First-principles data

Ag3ZnGa2 (#59) was studied in r2SCAN meta-GGA, where its field gradient Vzz (Zn) equals -3.09 ×10²¹ V/m², its field gradient's asymmetry (Zn) equals 0.14, its quadrupole coupling size (Zn) equals 9.12 MHz, its highest NQR line (Zn) equals 2.72 MHz, its field gradient Vzz (Ga) equals -4.24 ×10²¹ V/m² and its field gradient's asymmetry (Ga) equals 0.34.